Calculated properties

r2SCAN with hybrid band edges gives a-Ta0.8Al0.2O2.3 in contact with 4H-SiC (remark: a learned potential made the glass; this method failed a lab check: barrier for electrons) an electron tunneling barrier of 0.256 eV. r2SCAN with HSE06 band edges gives the CoGa3/6H-SiC(0001) contact (remark: this method failed its lab check) a Schottky barrier Φn of 0.77 eV and a Schottky barrier Φp of 2.14 eV. r2SCAN with HSE06 band edges gives the AuCu3/AlN(000-1) contact (remark: this method failed its lab check) a Schottky barrier Φn of 3.60 eV and a Schottky barrier Φp of 2.00 eV. r2SCAN+rVV10 with HSE06 band edges gives P4/mmm NbRu(110) on C2/c Y2SiO5(20-1) (remark: this method failed a lab check: a barrier's change between two metals on one substrate) a Schottky barrier Φn of 1.88 eV and a Schottky barrier Φp of 4.68 eV. r2SCAN with HSE06 band edges gives the GdSi/Si(110) contact, with Zn segregated at the interface (remark: this method failed its lab check; 4f levels left out) a Schottky barrier Φn of 0.37 eV and a Schottky barrier Φp of 0.75 eV. r2SCAN+rVV10 with HSE06 band edges predicts that P41212 Ti5Si4(100) on P21/c TaON(11-1) (remark: this method failed a lab check: a barrier's change between two metals on one substrate) has a Schottky barrier Φn of 0.61 eV and a Schottky barrier Φp of 2.47 eV. r2SCAN with HSE06 band edges gives ScGa3 on 3C-SiC(110) (remark: this method failed its lab check) a Schottky barrier Φn of 0.64 eV and a Schottky barrier Φp of 1.59 eV. r2SCAN+rVV10 with HSE06 band edges predicts that P-3m1 HfTe2(0001) deposited on R-3m RbLaO2(10-11) (remark: this method failed a lab check: a barrier's change between two metals on one substrate) has a Schottky barrier Φn of 3.86 eV and a Schottky barrier Φp of 0.89 eV.